Calculated properties

1. Ti3MoAl8 (space group Imm2, orthorhombic), under uniaxial strain of -3% in the [100] direction: DFT-PBEsol V/N 15.2 Å^3/atom
2. Sb2SeTe2, sheet: DFT (r2SCAN) (remark: doubtful) conduction band minimum below the vacuum level 4.05 eV
3. NaDyPd6O8 (space group Pm-3): DFT-PBEsol calculated electronic band gap 0.00 eV
4. Ga6PAs5 (space group P3m1, trigonal), (10-10) biaxial strain, ε = +1.2%: DFT (r2SCAN) V/N 22.7 Å^3/atom
5. BiAsSe2Te (space group R3m): PET-MAD-S 1.6+D3(BJ) (machine-learned potential) isotropic shear modulus μ (Hill approximation) 16.96 GPa, Hill-averaged Young's modulus 44.13 GPa, elastic modulus C11 69.76 GPa, elastic modulus C12 35.53 GPa, elastic modulus C13 23.58 GPa, elastic modulus C33 42.88 GPa
6. HfTiTaN3 (space group P-3m1, trigonal), ordered P-3m1 structure with 33% unlike-atom pairs: DFT-PBE (remark: doubtful: it includes the strain energy of another functional's geometry) total energy with respect to the P3m1-ordered phase 0.452 meV/atom
7. Co3Cu3Cd2N2 (space group P-4m2, tetragonal), (001) biaxial strain, ε = +1.6%: DFT-PBEsol V/N 11.5 Å^3/atom
8. wurtzite ZnO (space group P63mc): GW (G0W0 from PBEsol) calculated electronic band gap 2.09 eV; vs lab value: band gap 3.2 eV (wurtzite)